[r²SCAN+rVV10] cubic TmAu (100) deposited on trirutile magnesium antimonate (001), lattice match 2: minimum distance across the interface d_min = 2.07 Å, interface dipole = -1.26 eV